We ran DFT-r2SCAN on an O atom (bonded to 2 In and 2 Zn; 3.32 Å from the defect) at interstitial H (charge -1; as H on metal; nearest metals Zn at 1.6 Å, Zn at 1.9 Å, In at 2.2 Å, Zn at 3.0 Å and In at 3.4 Å) in indium zinc oxide (amorphous, 1 In per 2 Zn) (remark: not checked against measurements; a learned potential made the glass; usually not the lowest form at this charge; without the cell's charged background, about 0.2 eV higher per unit of positive charge; with the core hole its sign may differ) and found that its initial-state O 1s core-level shift (CLS) from the mean O binding energy in the defect-free film is 0.10 eV and its O 1s binding energy shift in the initial-state approximation, relative to the same atom without the defect is 0.10 eV.

We ran DFT-HSE06 on a Zr_{C} center in cubic diamond (carbon) (net spin 1 μB at charge +1 and 0 μB at charge 0) (remark: such energies were too low in their lab check) and found that its vertical emission energy for radiative capture of an electron by the defect in charge state +1 is 4.50 eV, its vertical absorption energy for exciting an electron from the defect at charge 0 to the conduction band is 5.09 eV, its photon energy of vertical emission on hole capture at charge 0, if radiative is 0.20 eV and its E_abs for hole photoemission to the valence band from q = +1 (vertical) is 0.79 eV.

We ran DFT-HSE06 on interstitial O near the interface of Al2O3 on GaN(0001) (2.9 Å into the amorphous Al2O3 from interface 2, the N face, (000-1), of GaN against Al2O3, bonded to 2 Al + 1 O at charge 0, bonded to 4 Al at charge -2) (remark: one site in one model; its depth differs with its charge) and found that its total spin magnetisation in charge state -2 is 0.00 Bohr magnetons, its closest-neighbor bond length of the O atom, to Al, charge state -2 is 1.828 angstrom and its partial charge of the oxygen atom from intrinsic atomic orbitals, charge state -2 is -0.88 e.

When the etch step (*Ge)SiH(OH)2 + HF(g) → *GeH + SiHF(OH)2(g) (HF breaking the last Si-Ge back bond) on slab of Ge(111) whose top-layer atoms are each capped with one H (1.25 nm² cell) is calculated with r²SCAN+rVV10 (remark: this method missed its lab check on barriers), the activation barrier relative to the adsorbed reactants is 1.44 eV, the TS energy relative to isolated reactants is 0.94 eV and the reverse activation energy relative to the adsorbed products is 2.35 eV.

When an O atom (bonded to 4 In at 2.13 to 2.30 Å) in In2O3 in the amorphous phase (defect-free, quenched sample 6) is calculated with DFT-r2SCAN (remark: such values missed their lab check; a learned potential made the glass), the ¹⁷O quadrupolar coupling constant C_Q is 2.71 MHz and the electric field gradient asymmetry parameter is 0.60.

When the bound N–vacancy pair, with the vacancy on the C site, in ditungsten carbide (P-31m) (the lowest of the inequivalent C sites) is calculated with r²SCAN+rVV10 on rescaled r²SCAN geometries (remark: not checked against measurements; the lowest interstitial has a host atom off its site, which may take a high barrier to reach; in the undisturbed crystal it would dissolve less, bind to vacancies more strongly and perhaps move faster; includes the vacancy's move to another kind of site), the log10 of the vacancy-to-host-atom ratio at which half of the nitrogen is trapped at 100 °C is -15.0, the log10 of the vacancy-to-host-atom ratio at which half of the nitrogen is trapped at 400 °C is -8.2 and the log10 of the vacancy-to-host-atom ratio at which half of the nitrogen is trapped at 800 °C is -4.9.

When an As vacancy near the interface of Al2O3 on In-terminated InAs(001) (2.0 Å into the InAs from interface 1, the upper cation-terminated (001) face of InAs against Al2O3, at a site bonded to 4 In) is calculated with DFT-HSE06 (remark: one site in one model; one charge is only metastable; a nearby site is lower; a lower state of another sort isn't counted; includes a wider rearrangement of the stack; the defect moves or rebonds away from this site; not converged with the cell's size; this method missed its lab check; includes rebonding), the configuration coordinate displacement ΔQ for the +1/-1 transition is 26.8 amu^½ Å.

When an O atom (in C5O5W; bonded to C; one of 5 alike) of the adsorbed product of the step W(CO)6 → W(CO)5* + CO* on pristine aluminum (111) substrate (coverage 0.91 per nm²) is calculated with r²SCAN+rVV10 (remark: the product may have lower forms), the bonded O–C distance is 1.15 angstrom and the vertical distance above the highest heavy atom of the adsorbate-free surface is 3.2 angstrom.

When the Hf(NH3)Cl3 adsorbate on the Hf/N-terminated HfN(100) facet is calculated with rev-vdW-DF2, the minimum adsorbate–surface Hf–N distance is 2.18 angstrom, the nearest-neighbour distance from adsorbate Hf to surface Hf is 3.07 angstrom, the minimum adsorbate–surface Cl–Hf distance is 2.59 angstrom, the max. Hf-Cl bond length (adsorbate) is 2.59 angstrom, the intra-adsorbate Hf–N bond length is 2.34 angstrom and the max. N-H bond length (adsorbate) is 1.03 angstrom.

We ran PBEsol on HSE06 geometries on a W_{i} center in wurtzite gallium nitride (charge +1, spin 1/2, about Cs symmetry, nucleus: N with 3 Ga at 1.96 to 2.00 Å and 1 W at 2.15 Å, 2.15 Å from the atom with the most spin, mean of 2 alike) and found that its isotropic part of the nitrogen-14 hyperfine tensor is 2.85 MHz, its ¹⁴N dipolar HFCC A_dip (A∥ = A_iso + 2A_dip) is 3.41 MHz, its ¹⁴N NQCC is -0.80 MHz and its Voronoi spin population of the atom is 0.072 electrons.

When a Ga atom (bonded to 4 O; 2.97 Å from the defect) at interstitial H (charge -1; as H on metal; nearest metals Ga at 1.6 Å, Zn at 2.4 Å, Ga at 2.8 Å, Zn at 2.9 Å and Ga at 3.0 Å) in amorphous In-Ga-Zn-O (In:Ga:Zn = 1:4:1) is calculated with HSE06 on r²SCAN geometries (remark: such values missed their lab check; a learned potential made the glass; usually not the lowest form at this charge; the sign means little, as η is near 1), the NQCC C_Q for Ga-71 is 13.4 MHz.

When the C_{O}-Ge_{Zr} associate in monoclinic zirconia (P2_1/c) (charge -1, spin 1/2, on the O site with 4 Zr at a mean 2.21 Å, about C1 symmetry, nucleus: Zr with 6 O at 2.05 to 2.30 Å and 1 C at 2.37 Å, 2.37 Å from the atom with the most spin) is calculated with DFT-HSE06 (remark: this charge is never the stable one; the isotropic part is numerically unsure by about 3 MHz; the isotropic part lacks core polarization), the smallest-magnitude principal value of the ⁹¹Zr hyperfine tensor is -51.0 MHz, the ⁹¹Zr principal hyperfine coupling constant of intermediate magnitude is -52.7 MHz and the zirconium-91 principal hyperfine coupling (largest in magnitude) is -89.6 MHz.

When the N_{O}-N_{O} associate in cubic yttrium oxide (Ia-3) (charge +2, spin 1, about C2 symmetry, nucleus: O with 4 Y at 2.28 to 2.32 Å, 2.92 Å from the atom with the most spin, mean of 2 alike) is calculated with DFT-HSE06, the site-projected net spin of p character (PAW sphere) is 0.011 electrons.

When the Va_{Al}-H_{i} associate in θ-alumina (charge -1, spin 1/2, on the Al site with 4 O at a mean 1.77 Å, about Cs symmetry, nucleus: Al with 6 O at 1.87 to 1.97 Å, part of the defect, 3.56 Å from the atom with the most spin) is calculated with r²SCAN on HSE06 geometries (remark: the isotropic part lacks core polarization), the ²⁷Al Fermi contact coupling A_iso is -1.26 MHz and the b(²⁷Al) = (A∥ − A_iso)/2 is 0.41 MHz.

We ran optB86b-vdW on a van der Waals stack of 4 MoS2 monolayers in the order AbA, BcB, CaC, BcB (sites lettered from the bottom, anions in capitals) (remark: not checked against measurements; this method probably binds layers somewhat too strongly) and found that its per-interface interlayer cohesive energy is 25.22 meV/Å^2.

When an O atom (neighbours Ga at 1.80 Å (which has 4 O), Zn at 1.88 Å (4 O), Zn at 2.03 Å (5 O); 2.35 Å from the defect) at interstitial H (charge -1; as H on metal; nearest metals Ga at 1.6 Å, Zn at 1.7 Å, Zn at 2.8 Å, Ga at 3.1 Å and Zn at 3.4 Å) in gallium zinc oxide (amorphous, 1 Ga per 2 Zn) is calculated with DFT-r2SCAN (remark: such values missed their lab check; a learned potential made the glass; usually not the lowest form at this charge; includes a lasting rearrangement of the glass), the ¹⁷O quadrupolar coupling constant C_Q is 5.00 MHz and the electric field gradient asymmetry parameter is 0.64.

We ran optB88-vdW//rev-vdW-DF2 on CH2CH2I on Ir(111) + 2.5 Me-amd/nm² precoverage (1.61 nm² cell, Me-amd: N,N'-dimethylacetamidinate) (remark: the same calculation in rev-vdW-DF2 missed its lab check on clean surfaces; the clean surface's cell may differ in width) and found that its ΔE_ads relative to the clean surface (positive = weaker adsorption) is 0.26 eV.

We ran rev-vdW-DF2//r²SCAN+rVV10 on the reaction O-AlMe(OiPr)* + NH2 → O-AlMe(OCMe2)* + NH3 (hydrogen abstraction by a radical; following O-H* + AlMe2(OiPr) → O-AlMe(OiPr)* + CH4; the grafted Al is bonded to one O and one OH of the surface) on low-cristobalite SiO2(101) carrying 4.9 single (Q³) SiOH groups per 100 Å² (1.63 nm² cell) (remark: not checked against measurements) and found that its energy of reaction ΔEr at the most favourable site studied (reactants and products both separated) is -0.74 eV.

We ran DFT-r2SCAN on disilicon dinitride oxide (Cmc2_1) (sinoite structure, axes c < b < a, in tension along [100], other stresses relaxed) and found that its volume strain εV in tension at ε = 1% is 0.5 %, its volume strain εV in tension at ε = 2.5% is 1.4 %, its volume strain εV in tension at ε = 5% is 2.6 %, its volume strain εV in tension at ε = 7.5% is 3.7 %, its volume strain εV in tension at ε = 10% is 4.7 % and its volume strain εV in tension at ε = 12.5% is 5.8 %.

We ran r²SCAN ΔSCF on an O atom (neighbours Ga at 1.98 Å (which has 4 O), In at 2.16 Å (6 O), In at 2.33 Å (5 O), In at 2.56 Å (6 O); 2.78 Å from the defect) at interstitial H (charge -1; as H on metal; nearest metals Ga at 1.7 Å, In at 2.2 Å, Ga at 2.8 Å, Zn at 2.9 Å and In at 3.0 Å) in amorphous In-Ga-Zn-O (In:Ga:Zn = 2:3:1) (remark: not checked against measurements; a learned potential made the glass; usually not the lowest form at this charge; includes a lasting rearrangement of the glass; without the cell's charged background, about 0.2 eV higher per unit of positive charge) and found that its oxygen 1s core-level binding energy minus its mean value in the film without defects is -0.35 eV.

We ran DD-PBE0 on HSE06 geometries on the La_{Hf}-Nb_{Hf} associate in monoclinic hafnium oxide (P2_1/c) (charge -1, spin 1/2, about C1 symmetry) and found that its integrated spin density summed over all Hf sites is 0.04 electrons, its integrated spin density summed over all La sites is 0.00 electrons, its integrated spin density summed over all Nb sites is 0.75 electrons and its integrated spin density summed over all O sites is 0.20 electrons.

We ran DFT-HSE06 on the Ca_{Ga}-Li_{Ga} associate in β-gallium oxide (charge 0, spin 1/2, on the Ga site with 4 O at a mean 1.84 Å and the Ga site with 6 O at a mean 2.00 Å, about C1 symmetry, nucleus: O with 1 O at 1.31 Å, 1 Ga at 2.18 Å and 1 Ca at 2.43 Å, with the most spin) and found that its isotropic hyperfine interaction with the oxygen-17 nucleus is -50.0 MHz, its A_dip(¹⁷O) (A∥ = A_iso + 2A_dip) is -93.4 MHz, its nuclear quadrupole coupling constant of ¹⁷O is 15.5 MHz, its asymmetry parameter η is 0.85, its Voronoi spin population of the atom is 0.533 electrons and its PAW-sphere s spin population of the atom is 0.009 electrons.

When the etch step (*Si)2(*SiH)SiI + HI(g) → (*Si)(*SiH)SiI2 + *SiH (HI breaking the Si-Si back bond) on Si(100)-(2×1), with one H on each dimer atom (1.18 nm² cell) is calculated with transition-state theory on HSE06-D3(BJ)//r²SCAN+rVV10 (remark: r2SCAN+rVV10 missed its lab check on barriers; a lower path may exist), the log10 of the elementary-step rate per free surface site in s⁻¹ from the gas at p = 1 Torr and T = 25 °C is -19.1, the log10 of the elementary-step rate per free surface site in s⁻¹ from the gas at p = 1 Torr and T = 250 °C is -9.7, the log10 of the elementary-step rate per free surface site in s⁻¹ from the gas at p = 1 Torr and T = 600 °C is -4.6, the log10 of the forward rate constant (s⁻¹) at 25 °C, starting from the adsorbed reactant is -13.7, the log10 of the forward rate constant (s⁻¹) at 250 °C, starting from the adsorbed reactant is -2.6 and the log10 of the forward rate constant (s⁻¹) at 600 °C, starting from the adsorbed reactant is 3.3.

When the reaction 1/2 [Cu(Me-amd)]2(g) + 1/2 CH3CH2OH(g) → Cu(s) + HMe-amd(g) + 1/2 CH3CHO(g) (HMe-amd: N,N'-dimethylacetamidine, Me-amd: N,N'-dimethylacetamidinate) is calculated with ωB97M(2) with measured sublimation enthalpies (remark: the same calculation in ωB97M-V missed its lab check), the enthalpy change of the reaction at 298 K is 0.09 eV.

We ran r²SCAN with HSE06 band edges on a Ni_{Ga} center in Ga7AlAs8 (F-43m) (an ordered alloy, on the 4a site with 4 As neighbours at a mean 2.46 Å) (remark: unreliable, as a larger cell changes the relaxation energy greatly; this method missed its lab check on levels) and found that its relaxation energy for electron capture in charge state 0 is 0.13 eV and its mean phonon energy of the q → q − 1 electron-capture transition with q = 0 is 21 meV.

When a Zn atom (bonded to 5 O at 1.92 to 2.20 Å) in amorphous In-Ga-Zn-O (In:Ga:Zn = 2:1:3) (defect-free, quenched sample 6) is calculated with HSE06 on r²SCAN geometries (remark: such values missed their lab check; a learned potential made the glass; the sign means little, as η is near 1), the ⁶⁷Zn quadrupole coupling C_Q (eQV_zz/h) is 27.4 MHz.

When the band of the bend of OH bonded to In and Zr (the highest in wavenumber of 3 such; one mode per cell) at the reacting site after the step O-ZrCl3* + H2O → O-ZrCl2(OH)* + HCl (earlier: ZrCl4 binds at O-H and loses Cl as HCl) on amorphous InGaZnO4 surface model (OH coverage = 6.9 nm⁻²) (1.2 nm² cell) is calculated with DFT-PBEsol (remark: not checked against measurements; one small patch, and a learned potential made the glass; other bonds also changed, which the equation doesn't show; the product may have lower forms; rough, from few k-points), the in-plane IR intensity per cell (x + y) is 71 km/mol.

When interstitial Be in NbB2 (P6/mmm) is calculated with PBEsol on r²SCAN geometries (remark: not checked against measurements; it pushes an atom of B off its site), the heat of solution of Be from bulk beryllium is 5.19 eV.

When the aqueous cleavage of the Mo-O bond of MoO2(OH)-OMoO2OH (a cluster model of MoO3) by water (6 further explicit waters, in pure water, hydrolysis) is calculated with r²SCAN-D4/SMD//B3LYP-D4 (remark: this method missed its lab check; includes the metal's uptake of water; the metal may hold too few waters; forms with a further bridge, which can be much lower, were left out), the reactant-complex free energy at 25 °C, referenced to the free reactants is -36.0 kJ mol⁻¹, the free energy barrier to Mo–O bond breaking measured from the isolated reactants at 25 °C is 15.3 kJ mol⁻¹ and the ΔGPC relative to isolated reactants (T = 25 °C) is -19.4 kJ mol⁻¹.

When MgZnO2 (Pmc21) with Zr replacing 6.25% of the Mg atoms, i.e. 1.3×10²¹ Zr atoms per cm³ (ordered alloy, periodic array of neutral dopants, at the undoped r2SCAN lattice, no spin-orbit coupling) is calculated with TASK on r²SCAN geometries (remark: not checked against measurements), the ratio of doped to pristine band group velocity at the Fermi level, with supercell folding corrected for is 0.98, the unfolded spectral weight at the Fermi level is 90 %, the Zr-projected weight of the band at EF is 3.5 % and the wavefunction weight of the undoped band on the replaced atom at kF is 0.4 %.

We ran PBE0-D3(BJ)//ωB97X-D3(BJ) on the gas-phase dissociative electron attachment e⁻ + ZrH(iPr)3 → Zr(iPr)3 + H⁻ (remark: not checked against measurements) and found that its 0 K thermochemical threshold energy is 2.55 eV.

When Mo((CH3)3CN)2(N(CH3)2)2 adsorbed on Mo(110) precovered with 24.0 B per nm² (1.75 nm² cell) is calculated with rev-vdW-DF2 (remark: the search may have missed a lower arrangement of the layer), the total net Bader charge summed over the adsorbate atoms is -0.86 e and the change in work function due to adsorption is -1.40 eV.